First-principles data

## wurtzite GaN with Mg on 8.33% of the cation sites and Hf on 8.33% of the cation sites, (0001) film at 0% biaxial strain, one quasi-random Ga40Mg4Hf4N48 cell, lowest unconstrained path found for polarization reversal in 48 formula units
HSE06 on r²SCAN+rVV10 geometries results
calculated E_gap (at the transition state): 2.93 eV

## beta-Si3N4 (space group P63/m), Ga on Si's site, neutral, 1 unpaired electron, averaged over directions
r²SCAN + T-matrix and Boltzmann transport results
remark: this method missed its lab check; leaves out scattering by the defect's spin or reorientation; may not be converged in the phonon mesh; this method makes the pure crystal's conductivity far too high; sensitive to a small gap between the defect's levels
lattice thermal conductivity κL (300 K, 1e17 defects/cm³): 204 W m⁻¹ K⁻¹
lattice thermal conductivity κL (300 K, 1e18 defects/cm³): 198 W m⁻¹ K⁻¹
κph (T = 300 K, n_def = 1 × 10¹⁹ cm⁻³): 161 W m⁻¹ K⁻¹
lattice thermal conductivity at room temperature for a defect concentration of 1 × 10²⁰ cm⁻³: 81.0 W m⁻¹ K⁻¹
phonon heat conductivity for 1 × 10²¹ defects per cubic centimeter at room temperature: 31.6 W m⁻¹ K⁻¹

## w-AlN, N interstitial neighboring a Ga atom occupying an Al lattice site, charge +1, Cs symmetry
HSE06 at r²SCAN's lattice results
bond length r(N–N) in the defect center: 1.259 Å

## monoclinic HfO2, In atom occupying a Hf lattice site neighboring an Al atom occupying a Hf lattice site, charge -1, spin 1/2, about C1 symmetry, nucleus: Hf with 7 O at 2.03 to 2.29 Å, 2.13 Å from the atom with the most spin
PBEsol on HSE06 geometries results
remark: this charge is never the stable one
∫(ρ↑ − ρ↓) dV over the atom's Voronoi cell: -0.010 electrons

## a-GaZnO (Ga:Zn = 1:5), Ga atom (bonded to 4 O; 3.68 Å from the defect) at interstitial H (charge +1; as a hydroxyl; nearest metals Zn at 2.4 Å, Zn at 2.6 Å, Zn at 3.1 Å, Ga at 3.1 Å and Zn at 3.1 Å)
DFT (r2SCAN) results
remark: not checked against measurements; a learned potential made the glass; without the cell's charged background, about 0.2 eV higher per unit of positive charge; with the core hole its sign may differ
initial-state Ga 1s core-level binding energy shift relative to the Ga average in the defect-free film: -0.22 eV
change in the atom's initial-state Ga 1s binding energy on introducing the defect: 0.00 eV

## amorphous Ga-Zn oxide (Ga:Zn = 1:2), O atom (bonded to 1 Ga and 3 Zn; 2.43 Å from the defect) at an O vacancy holding one H (charge -1; as H on metal; the missing O was bonded to 1 Ga and 3 Zn; nearest metals Zn at 1.8 Å, Zn at 1.9 Å, Ga at 2.3 Å, Zn at 2.4 Å and Zn at 3.3 Å)
DFT (r2SCAN) results
remark: not checked against measurements; a learned potential made the glass; metals trap two of the electrons, and in HSE06 such forms are almost never as stable as charge +1; includes a lasting rearrangement of the glass; without the cell's charged background, about 0.2 eV higher per unit of positive charge; with the core hole its sign may differ
initial-state O 1s core-level binding energy shift relative to the O average in the defect-free film: -0.07 eV
change in the atom's initial-state O 1s binding energy on introducing the defect: 0.14 eV

## H-terminated Si(100)-(2×1) (one H per dimer atom) after addition of 5.1 HCl per nm², recoil ejection of Cl from the surface, kick along the outward normal to the Cl atom, which has 1 Cl-Si bond to the surface and is outermost, 1.18 nm² cell at 0 K, one trajectory after a recoil of 4.585 eV
r²SCAN molecular dynamics results
potential energy gain after 10.37 fs: 0.51 eV
potential energy gain after 22.62 fs: 1.34 eV
potential energy gain after 38.02 fs: 2.08 eV
potential energy gain after 60.02 fs: 2.63 eV
potential energy gain after 123.82 fs: 3.38 eV
potential energy gain after 233.82 fs: 3.29 eV

## the reaction N2H4* → 2 NH2* on Ir(111) precovered with 7.8 CO per nm², 1.03 nm² cell
harmonic transition-state theory on r²SCAN+rVV10//rev-vdW-DF2 results
remark: the same calculation in rev-vdW-DF2 missed its lab check on clean surfaces' barriers; the layer rearranges into a higher form than its reference, and a lower one may exist; any barrier to entering the layer is left out; the saddle is mainly another motion than the bond's breaking
decadic logarithm of the reactive sticking coefficient at 300 °C in the absence of blocking by the layer: 0.0